DFT results

Meep, on r2SCAN run on triclinic NiCo3O7 [P-1], gap: HSE06, wavelength: 365, period: 100, width: 30, height: 150 finished: 365 nm extinction ratio as a wire-grid polarizer = 23.8 dB, WGP transmittance at 365 nm = 66 %
Meep, on r2SCAN with the gap of HSE06 run on NiSi3P4 [Pmc21] finished: 365 nm extinction ratio as a wire-grid polarizer = 47.1 dB, WGP transmittance at 365 nm = 61 %
Meep, on r2SCAN run on Re4IrAl2 [I4/mmm] finished: 365 nm extinction ratio as a wire-grid polarizer = 43.5 dB, WGP transmittance at 365 nm = 62 %
Meep, on r2SCAN run on orthorhombic MoB4 (molybdenum tetraboride) [Immm] finished: 365 nm extinction ratio as a wire-grid polarizer = 43.6 dB, WGP transmittance at 365 nm = 61 %
Meep, on r2SCAN run on CrMn4Cu2Al5Si6 [P4mm] finished: 365 nm extinction ratio as a wire-grid polarizer = 58.2 dB, WGP transmittance at 365 nm = 59 %
Meep, on r2SCAN run on BaLa2O2 [I4/mmm] finished: 365 nm extinction ratio as a wire-grid polarizer = 3.8 dB, WGP transmittance at 365 nm = 58 %
Meep, on r2SCAN+U with the gap of HSE06 run on triclinic Ag3CuO6 [P1] finished: 365 nm extinction ratio as a wire-grid polarizer = 41.1 dB, WGP transmittance at 365 nm = 60 %
Meep, on r2SCAN with the gap of HSE06 run on tetragonal MnCoSi4 [I41/acd] finished: 365 nm extinction ratio as a wire-grid polarizer = 51.7 dB, WGP transmittance at 365 nm = 59 %
Meep, on r2SCAN with the gap of HSE06 run on tetragonal Ta2NbVIr4Ge4 [I-42m] finished: 365 nm extinction ratio as a wire-grid polarizer = 58.4 dB, WGP transmittance at 365 nm = 57 %
Meep, on r2SCAN with the gap of HSE06 run on orthorhombic Ti3TaFe2NiIrAs4 [Pmm2] finished: 365 nm extinction ratio as a wire-grid polarizer = 53.2 dB, WGP transmittance at 365 nm = 58 %
Meep, on r2SCAN run on triclinic Co2Ni13 [P-1] finished: 365 nm extinction ratio as a wire-grid polarizer = 25.2 dB, WGP transmittance at 365 nm = 71 %
Meep, on r2SCAN with the gap of HSE06 run on Zr4Ni4GaGe2As [I-42m] finished: 365 nm extinction ratio as a wire-grid polarizer = 50.9 dB, WGP transmittance at 365 nm = 58 %